Calculated properties

At the r2SCAN level, ordered Sr0.25Ca0.75Ge (space group Cm, No. 8) shows a smallest first-neighbour distance of germanium of 2.582 Å and a maximum distance from Ge to its first-shell neighbors of 2.613 Å.